Calculated properties

| Formula | Space group | Functional | Remark | Result |
|---|---|---|---|---|
| TiAl₃N₄ | P-43m | r2SCAN | - | largest local moment 0.41 μ_B; μ_0M_s 0.11 T; magnitude of the spin polarization at the Fermi level 76 %; min(E_non-FM) − E_FM 10 meV per magnetic atom |
| WMnSrO₆ | P312 | r²SCAN+U | the magnetic order is undecided | largest local moment 2.63 μ_B; μ_0M_s 0.29 T; min(E_non-FM) − E_FM 0.0 meV per magnetic atom |
| Fe3Ni4 | I4/mmm | r2SCAN | - | largest local moment 3.10 μ_B; μ_0M_s 1.69 T; magnitude of the spin polarization at the Fermi level 62 %; min(E_non-FM) − E_FM 8 meV per magnetic atom |
| La2Fe3Sn5 | Pmma | r2SCAN | - | largest local moment 2.99 μ_B; μ_0M_s 0.41 T; magnitude of the spin polarization at the Fermi level 28 % |
| Zn₂Ir₂Mn₄C | P4/mmm | r2SCAN | - | largest local moment 3.02 μ_B; μ_0M_s 1.35 T; magnitude of the spin polarization at the Fermi level 54 %; min(E_non-FM) − E_FM 6 meV per magnetic atom |
| Ni₂CoGe₂ | Pmma | r2SCAN | - | largest local moment 0.86 μ_B; μ_0M_s 0.00 T; magnitude of the spin polarization at the Fermi level 0.00 %; min(E_non-FM) − E_FM -24.8 meV per magnetic atom |
| IrO₃F | Immm | r²SCAN+rVV10 | - | largest local moment 0.16 μ_B; μ_0M_s 0.00 T; magnitude of the spin polarization at the Fermi level 0.00 %; min(E_non-FM) − E_FM -16 meV per magnetic atom |
| V₂Nb₃N₆ | P6₃/mcm | PBEsol | - | largest local moment 0.30 μ_B; μ_0M_s 0.07 T; magnitude of the spin polarization at the Fermi level 24 %; min(E_non-FM) − E_FM 5 meV per magnetic atom |
| Cu2NiF8 | C2 | r²SCAN+U | - | largest local moment 1.59 μ_B; μ_0M_s 0.00 T |
| OsCuO₃ | C2/m | r²SCAN+U | - | largest local moment 1.08 μ_B; μ_0M_s 0.00 T; min(E_non-FM) − E_FM -174 meV per magnetic atom |
| YGdKCl₄ | P1 | r2SCAN | the magnetic order is undecided | largest local moment 7.21 μ_B; μ_0M_s 0.22 T; min(E_non-FM) − E_FM -31 meV per magnetic atom |
| Ni₂Mg₅NaO₈ | C2/m | r²SCAN+U | the magnetic order is undecided | largest local moment 1.69 μ_B; μ_0M_s 0.23 T; min(E_non-FM) − E_FM 1 meV per magnetic atom |
| SnCr₂Se₅ | C2/m | r²SCAN+rVV10 | - | largest local moment 2.99 μ_B; μ_0M_s 0.00 T; min(E_non-FM) − E_FM -9 meV per magnetic atom |
| YMoSe3 | Pnma | r²SCAN+rVV10 | - | largest local moment 1.09 μ_B; μ_0M_s 0.00 T; min(E_non-FM) − E_FM -140 meV per magnetic atom |
| YSnVS5 | Pm | r²SCAN+rVV10 | the magnetic order is undecided | largest local moment 1.81 μ_B; μ_0M_s 0.13 T; magnitude of the spin polarization at the Fermi level 45 %; min(E_non-FM) − E_FM 0.0 meV per magnetic atom |
| OsRu₂O₆ | P4₂/mnm | r2SCAN | - | largest local moment 0.64 μ_B; μ_0M_s 0.00 T; magnitude of the spin polarization at the Fermi level 0.00 %; min(E_non-FM) − E_FM -9 meV per magnetic atom |
| ZnCu₃O₄ | Cm | r2SCAN | - | largest local moment 0.62 μ_B; μ_0M_s 0.03 T; min(E_non-FM) − E_FM -48 meV per magnetic atom |
| WNbCrO₆ | P4₂nm | r²SCAN+U | - | largest local moment 2.34 μ_B; μ_0M_s 0.00 T; min(E_non-FM) − E_FM -2.1 meV per magnetic atom |
| Cu5FeSc2Ga4O13 | P-6m2 | r²SCAN+U | - | largest local moment 3.63 μ_B; μ_0M_s 0.00 T; min(E_non-FM) − E_FM -380 meV per magnetic atom |
| Co₃Ce₂P₂N₂ | I4mm | r²SCAN+rVV10 | - | largest local moment 0.66 μ_B; magnitude of the spin polarization at the Fermi level 0.00 %; min(E_non-FM) − E_FM -34 meV per magnetic atom |
| Cu₅Nd₄O₁₁ | C2/m | r²SCAN+U | 4f moments left out | largest local moment 0.62 μ_B; μ_0M_s 0.00 T |
| Zr₃O₇ | P-1 | r²SCAN+rVV10 | - | largest local moment 0.57 μ_B; μ_0M_s 0.03 T; min(E_non-FM) − E_FM -12 meV per magnetic atom |
| MoMgSb₂ | Pmma | r²SCAN+rVV10 | - | largest local moment 1.39 μ_B; μ_0M_s 0.00 T; magnitude of the spin polarization at the Fermi level 0.00 %; min(E_non-FM) − E_FM -75.9 meV per magnetic atom |
| Al₃Ga₄Fe₃ | Im-3m | r2SCAN | - | largest local moment 2.15 μ_B; μ_0M_s 0.12 T; magnitude of the spin polarization at the Fermi level 16 %; min(E_non-FM) − E_FM -43 meV per magnetic atom |
| GaFeRh₂ | Cmcm | r2SCAN | the magnetic order is undecided | largest local moment 3.40 μ_B; μ_0M_s 0.94 T; magnitude of the spin polarization at the Fermi level 55 %; min(E_non-FM) − E_FM 3.6 meV per magnetic atom |
| Cs₂Na₂Tc₂O₁₁P₂ | P6₃/m | HSE06 | - | largest local moment 1.47 μ_B; μ_0M_s 0.00 T |
| IrSc₂Ni₃Ba₆O₁₈ | R-3m | r²SCAN+U | - | largest local moment 1.10 μ_B; μ_0M_s 0.00 T; min(E_non-FM) − E_FM -36.2 meV per magnetic atom |
| Sn₂WV | I4mm | r2SCAN | the magnetic order is undecided | largest local moment 0.53 μ_B; μ_0M_s 0.00 T; magnitude of the spin polarization at the Fermi level 0.00 %; min(E_non-FM) − E_FM -1 meV per magnetic atom |
| TiAlAs2 | Pnnm | r²SCAN+rVV10 | the magnetic order is undecided | largest local moment 0.36 μ_B; μ_0M_s 0.01 T; magnitude of the spin polarization at the Fermi level 9 %; min(E_non-FM) − E_FM 0.0 meV per magnetic atom |
| Cr₃Tb₃Te₄ | R-3m | r2SCAN | 4f moments left out; the magnetic order is undecided | largest local moment 3.60 μ_B; μ_0M_s 0.00 T; magnitude of the spin polarization at the Fermi level 0.00 % |
| Pt₃CoFe₄ | P4/mmm | r2SCAN | - | largest local moment 3.24 μ_B; μ_0M_s 1.68 T; magnitude of the spin polarization at the Fermi level 71 %; min(E_non-FM) − E_FM 6 meV per magnetic atom |
| Ti₃MgO₆ | R-3 | r²SCAN+U | - | largest local moment 0.45 μ_B; μ_0M_s 0.00 T; min(E_non-FM) − E_FM -23 meV per magnetic atom |